Crystal & Symmetry & Case & Theory & Remark & Result \\
\hline
K2 Pt4 S5 Se1 & Cm & in the Rb2Pt4SeS5 lattice & HSE06 hybrid DFT & - & computed band gap 2.1 eV \\
Ag2CdTiSSe3 & Amm2 & - & MACE-MPA-0 (machine-learned potential) & without LO-TO splitting & highest optical phonon frequency at Γ 299 cm-1 \\